## In3Mg2Na3 in P-62m
r2SCAN+rVV10 results
density: 3.79 g/cm³
energy above competing phases: 37 meV/atom
cohesive energy: 2.02 eV/atom
states at Fermi level: 0.38 per eV per atom